Calculated properties

CdCo4Zr (F-43m) | r2SCAN | theoretical density: 8.84 g/cm^3 | cohesive energy: 4.39 eV/atom | density of states at the Fermi energy: 1.131 per eV per atom
MnCrOF2 (P-1) | r²SCAN+U | maximum local magnetic moment: 4.13 μB | saturation magnetisation μ_0M_s: 0.00 T | E(lowest non-FM order) − E(FM): -91 meV per magnetic atom